Simulation summary

| crystal | symmetry | case | method | remark | result |
|---|---|---|---|---|---|
| the third intermediate in the aqueous cleavage of the Si-O bond of SiF3-OAl(OH)2(H2O) (a cluster model of a silicate of Al) by water (helped by H3PO4) | - | 3 further explicit waters, etchant at 1 mol/L, associative path; at this point: adduct | B3LYP-D4/C-PCM | - | d(Si–O) for the bond to the leaving group 1.827 Å |
| (2×1) reconstruction of clean Si(001) | - | band of the bend of SiH bonded to three Si (2 modes per cell) at the reacting site after the step SiH3Cl(g) → SiH2Cl* + H* (at neighbouring atoms of two dimers in one row (bare Si and bare Ge)), cell area 2.4 nm² | r2SCAN+rVV10 | not checked against measurements; the product may have lower forms | IIR per cell (E ⊥ surface) 0.1 km/mol |
| gaseous AlEt2 | - | name: diethylaluminium | G0W0@ωB97X-D3(BJ)//ωB97X-D3(BJ) | not checked against measurements | electron binding energy of occupied level 7, numbered downward from the highest with degenerate levels taken together 12.7 eV; electron binding energy of occupied level 8, numbered downward from the highest with degenerate levels taken together 13.1 eV; electron binding energy of occupied level 9, numbered downward from the highest with degenerate levels taken together 14.5 eV; electron binding energy of occupied level 10, numbered downward from the highest with degenerate levels taken together 14.7 eV; electron binding energy of occupied level 11, numbered downward from the highest with degenerate levels taken together 15.0 eV; electron binding energy of occupied level 12, numbered downward from the highest with degenerate levels taken together 19.9 eV |
| zinc-blende gallium monophosphide | - | Ga_P, total magnetic moment 3 μB for q = +1 and 2 μB for q = 0 | r²SCAN | the spin is unsure | configuration coordinate displacement ΔQ for the +1/0 transition 2.15 amu^½ Å; largest shift in atomic position between the relaxed +1 and 0 charge states 0.09 Å |
| surface reaction NH₃* + F* ⟶ NH₂* + HF* on the Rh(100) slab | - | - | r2SCAN+rVV10//rev-vdW-DF2 | not checked against measurements | ΔrE for separately adsorbed species 0.40 eV |
| Ga₂O₃ in the amorphous phase | - | O atom (bonded to 3 Ga; 2.81 Å from the defect) at interstitial H (charge +1; as a hydroxyl; nearest metals Ga at 2.5 Å, Ga at 2.5 Å, Ga at 2.6 Å, Ga at 2.8 Å and Ga at 2.8 Å) | LAK on r2SCAN geometries | such values missed their lab check; a learned potential made the glass | ¹⁷O quadrupole coupling C_Q (eQV_zz/h) -3.90 MHz |
| LaLuO₃ (perovskite) | - | epitaxial (111) film, -2% in-plane biaxial strain, P21/c symmetry | DFT-LDA | not checked against measurements; 4f levels left out | calculated energy gap 4.43 eV |
| α-Al2O3 | R-3c | interstitial Ni, net spin 2 μB at charge +2 and 1 μB at charge +1 | r²SCAN | such energies were too low in their lab check | vertical optical emission energy, conduction band to defect, charge +2 before capture 1.85 eV; vertical photoionization energy for electron emission from charge state +1 4.82 eV; photon energy of vertical emission on hole capture at charge +1, if radiative 2.33 eV; vertical excitation energy from the VBM to the defect level, initial charge state +2 5.30 eV |
| amorphous Ga-Zn-O with Ga:Zn = 2:1 | - | O atom (neighbours Ga at 1.84 Å (which has 4 O), Ga at 1.84 Å (4 O), Zn at 2.05 Å (4 O); 2.13 Å from the defect) at an O vacancy (charge +2; the missing O was bonded to 1 Ga and 2 Zn; nearest metals Ga at 1.9 Å, Zn at 2.9 Å, Ga at 2.9 Å, Zn at 3.0 Å and Zn at 3.1 Å), 1 eV broadening applied, energy calibrant: measured ZnO peak | r2SCAN with a full core hole | such values missed their lab check; a learned potential made the glass | O K-edge XANES onset energy at σ = 0.25 Mb 532.48 eV; O K-edge XAS centroid (528–548 eV) 538.86 eV; O K-edge XAS peak position (1st of 4 peaks) 534.0 eV; O K-edge absorption peak energy (2nd of 4 peaks) 536.7 eV; energy of the 3rd of 4 peaks in the O K-edge XAS spectrum 540.5 eV; X-ray absorption peak energy Ep (O K edge, 4th of 4 peaks) 545.4 eV |
| missing oxygen atom in amorphous In-Ga-Zn oxide with In, Ga and Zn in the atomic ratio 5:1:6 | - | 162-atom cell, configuration 3 | HSE06 (relaxed in HSE06) + transition-state theory with r2SCAN prefactors | a learned potential made the glass; not checked against measurements; corrected for the glass's own relaxation | log10 of the diffusion prefactor in cm²/s (charge +2, 100 to 400 °C) -2.4 |
| c-boron nitride | - | nearest-neighbor V_N–Si_B pair, charge 0, spin 1, about C3v symmetry, nucleus: B with 4 N at 1.55 to 1.57 Å, 4.22 Å from the atom with the most spin, mean of 6 alike | r2SCAN on HSE06 geometries | in a test radical the isotropic part was over 25% off the all-electron value | isotropic component of the boron-11 hyperfine interaction 6.77 MHz; A_dip(¹¹B) (A∥ = A_iso + 2A_dip) 1.06 MHz |
| GaAlAs2 (P-4m2) with Zn on 12.5% of the Ga sites (1.4×10²¹ cm⁻³) | - | ordered alloy, periodic array of neutral dopants, at the undoped r2SCAN lattice, no spin-orbit coupling | HSE06 on r2SCAN geometries | not checked against measurements | energy of the zone-centre electron valley measured from the conduction-band edge, without doping 0.049 eV; shift of the Γ-point conduction band valley relative to EC after doping -0.008 eV; energy of the conduction valley at 0.94 along Γ→M above the CBM, undoped host 0.254 eV; Δ(E_valley − E_CBM) on doping for the conduction valley at fraction 0.94 from Γ toward M -0.054 eV |
| Sr-doped monoclinic Hf₀.₂₅Zr₀.₇₅O₂ (P21/c) with Sr on 6.25% of cation sites and charge-compensating vacancies on 3.12% of O sites | - | fully relaxed, single Zr₂₃Hf₇Sr₂O₆₂ SQS | HSE | not checked against measurements | mean high-frequency relative permittivity 4.35 |
| α-quartz silicon(IV) oxide | - | nearest-neighbor V_O–C_O pair, total magnetic moment 1 μB for q = +1 and 2 μB for q = 0 | HSE06 + one-dimensional multiphonon theory | the spin is unsure; a lower electronic state was found; the carrier changes its orbital on the way; from an extrapolated curve; near or past the s-wave limit, so it only shows fast capture; depends on where the coupling is taken; such values missed their lab check badly, and real capture can be far faster | electron capture cross-section σn at 300 K via direct multiphonon emission, defect charge q = +1 before capture 2e-13 cm²; electron capture cross-section σn at 150 K via direct multiphonon emission, defect charge q = +1 before capture 2e-13 cm²; electron capture cross-section σn at 450 K via direct multiphonon emission, defect charge q = +1 before capture 2.2e-13 cm²; electron capture coefficient Cn at 300 K by direct multiphonon capture, initial charge state +1 3.3e-06 cm³/s; apparent activation energy for thermally activated electron capture, from σn(T) near 300 K, capture at charge +1 0.01 eV |
| Al2SbAs | P-4m2 | interstitial Cu, an ordered alloy | DD-RSH-CAM | - | distance between Cu and its nearest neighbor As in the +1 charge state 2.48 Å; distance between Cu and its nearest neighbor Al in the 0 charge state 2.58 Å |
| missing oxygen atom in amorphous In-Ga-Sn oxide with In, Ga and Sn in the atomic ratio 4:1:1 | - | averaged over sites, EF = CBM, ½O₂ reference | HSE | a learned potential made the glass; not checked against measurements | E_form, charge state +2 2.25 eV |